Simulation summary

BaAuVTe3 (P21/m)
functional: r²SCAN+rVV10
unsigned quadrupole coupling constant (QCC) of Au: 209 MHz
position of the highest-frequency peak in the gold NQR spectrum: 106 MHz

monoclinic Y4NiBi (P2_1/m)
functional: DFT-r2SCAN
unsigned quadrupole coupling constant (QCC) of Bi: 221 MHz
position of the highest-frequency peak in the bismuth NQR spectrum: 36.6 MHz

NiIrO4 (Cmmm)
functional: r²SCAN+U
unsigned quadrupole coupling constant (QCC) of Ir: 568 MHz
position of the highest-frequency peak in the iridium NQR spectrum: 325 MHz

La2Mg4NiIr (Amm2)
functional: DFT-r2SCAN
unsigned quadrupole coupling constant (QCC) of Ir: 556 MHz
position of the highest-frequency peak in the iridium NQR spectrum: 319 MHz

MgHgPtO4 (Imma)
functional: DFT-r2SCAN
unsigned quadrupole coupling constant (QCC) of Hg: 265 MHz
position of the highest-frequency peak in the mercury NQR spectrum: 135 MHz

Ba4IrAuI2 (P2/m)
functional: r²SCAN+rVV10
unsigned quadrupole coupling constant (QCC) of Au: 159 MHz
position of the highest-frequency peak in the gold NQR spectrum: 87.3 MHz

tetragonal MgTaPt6 (P4/mmm)
functional: DFT-r2SCAN
unsigned quadrupole coupling constant (QCC) of Ta: 173 MHz
position of the highest-frequency peak in the tantalum NQR spectrum: 37.0 MHz

monoclinic TlAgHgCl5 (C2/c)
functional: r²SCAN+rVV10
unsigned quadrupole coupling constant (QCC) of Hg: 210 MHz
position of the highest-frequency peak in the mercury NQR spectrum: 105 MHz

orthorhombic CaIr2O6 (Pnma)
functional: DFT-r2SCAN
unsigned quadrupole coupling constant (QCC) of Ir: 258 MHz
position of the highest-frequency peak in the iridium NQR spectrum: 132 MHz

monoclinic Mg2Ir2Al3 (C2/m)
functional: DFT-r2SCAN
unsigned quadrupole coupling constant (QCC) of Ir: 446 MHz
position of the highest-frequency peak in the iridium NQR spectrum: 228 MHz

orthorhombic Gd2YIrAu2In3 (Amm2)
functional: DFT-r2SCAN
unsigned quadrupole coupling constant (QCC) of Au: 368 MHz
position of the highest-frequency peak in the gold NQR spectrum: 185 MHz

orthorhombic La2IrIn (Cmcm)
functional: DFT-r2SCAN
unsigned quadrupole coupling constant (QCC) of Ir: 979 MHz
position of the highest-frequency peak in the iridium NQR spectrum: 491 MHz

orthorhombic Sr2IrB10 (Pbam)
functional: DFT-r2SCAN
unsigned quadrupole coupling constant (QCC) of Ir: 555 MHz
position of the highest-frequency peak in the iridium NQR spectrum: 299 MHz

La2Ni15Au2 (R-3m)
functional: DFT-r2SCAN
unsigned quadrupole coupling constant (QCC) of Au: 208 MHz
position of the highest-frequency peak in the gold NQR spectrum: 104 MHz

tetragonal CaAu2Ga2 (I4/mmm)
functional: DFT-r2SCAN
unsigned quadrupole coupling constant (QCC) of Au: 150 MHz
position of the highest-frequency peak in the gold NQR spectrum: 75.0 MHz

orthorhombic SrAu2Sb (Cmcm)
functional: DFT-r2SCAN
unsigned quadrupole coupling constant (QCC) of Au: 158 MHz
position of the highest-frequency peak in the gold NQR spectrum: 91.0 MHz

CrIrPt2 (P4/mmm)
functional: DFT-r2SCAN
unsigned quadrupole coupling constant (QCC) of Ir: 70.9 MHz
position of the highest-frequency peak in the iridium NQR spectrum: 35.4 MHz
EFG tensor eigenvalue V_zz for Pt: 3.80 ×10²¹ V/m²
η of the EFG at Pt: 0.74

monoclinic Na2Au2ThTe4 (C2/m)
functional: r²SCAN+rVV10
unsigned quadrupole coupling constant (QCC) of Au: 235 MHz
position of the highest-frequency peak in the gold NQR spectrum: 118 MHz

monoclinic Ba2Ir2Ga2B (C2/m)
functional: DFT-r2SCAN
unsigned quadrupole coupling constant (QCC) of Ir: 211 MHz
position of the highest-frequency peak in the iridium NQR spectrum: 109 MHz

monoclinic V8Cr2Ir (C2/m)
functional: DFT-r2SCAN
unsigned quadrupole coupling constant (QCC) of Ir: 103 MHz
position of the highest-frequency peak in the iridium NQR spectrum: 53.0 MHz

tetragonal ZrRuPt2 (P4/mmm)
functional: DFT-r2SCAN
unsigned quadrupole coupling constant (QCC) of Ru: 38.8 MHz
position of the highest-frequency peak in the ruthenium NQR spectrum: 11.6 MHz
EFG tensor eigenvalue V_zz for Pt: 5.96 ×10²¹ V/m²
η of the EFG at Pt: 0.43

hexagonal Sc3Ir2CuAl3 (P-62m)
functional: DFT-r2SCAN
unsigned quadrupole coupling constant (QCC) of Ir: 585 MHz
position of the highest-frequency peak in the iridium NQR spectrum: 293 MHz

tetragonal Ca2IrPdN (P4/mmm)
functional: DFT-r2SCAN
unsigned quadrupole coupling constant (QCC) of Ir: 1133 MHz
position of the highest-frequency peak in the iridium NQR spectrum: 566 MHz

trigonal Mg2IrGa6 (P-3m1)
functional: DFT-r2SCAN
unsigned quadrupole coupling constant (QCC) of Ir: 248 MHz
position of the highest-frequency peak in the iridium NQR spectrum: 124 MHz

CaIrGaSn (C2/m)
functional: DFT-r2SCAN
unsigned quadrupole coupling constant (QCC) of Ir: 159 MHz
position of the highest-frequency peak in the iridium NQR spectrum: 86.0 MHz

rhombohedral SrIrO3 (R-3c)
functional: DFT-r2SCAN
unsigned quadrupole coupling constant (QCC) of Ir: 137 MHz
position of the highest-frequency peak in the iridium NQR spectrum: 68.4 MHz

triclinic Cs2HgBe2I6 (P-1)
functional: r²SCAN+rVV10
unsigned quadrupole coupling constant (QCC) of Hg: 64.0 MHz
position of the highest-frequency peak in the mercury NQR spectrum: 33.7 MHz

tetragonal MgIr2Ga2 (P4/mbm)
functional: DFT-r2SCAN
unsigned quadrupole coupling constant (QCC) of Ir: 304 MHz
position of the highest-frequency peak in the iridium NQR spectrum: 170 MHz

orthorhombic SrAuScTe3 (Pnma)
functional: r²SCAN+rVV10
unsigned quadrupole coupling constant (QCC) of Au: 66.1 MHz
position of the highest-frequency peak in the gold NQR spectrum: 33.1 MHz

tetragonal TiIrPtGa (I-4m2)
functional: DFT-r2SCAN
unsigned quadrupole coupling constant (QCC) of Ir: 84.9 MHz
position of the highest-frequency peak in the iridium NQR spectrum: 42.4 MHz
EFG tensor eigenvalue V_zz for Pt: 4.58 ×10²¹ V/m²
η of the EFG at Pt: 0.00

monoclinic La8CoIr2 (C2/m)
functional: DFT-r2SCAN
unsigned quadrupole coupling constant (QCC) of Ir: 678 MHz
position of the highest-frequency peak in the iridium NQR spectrum: 340 MHz

tetragonal EuOs4B4 (P4_2/n)
functional: DFT-r2SCAN
unsigned quadrupole coupling constant (QCC) of Os: 436 MHz
position of the highest-frequency peak in the osmium NQR spectrum: 231 MHz
η of the EFG at B: 0.45